Computed values

optB86b-vdW run on rock salt strontium oxide, (110) in-plane biaxial strain of +3% finished: mean electron effective mass = 0.52 m_e; vs measured: unstrained SrO (Fm-3m): electron mass = 0.77 m_e (polaron, Hall mobility)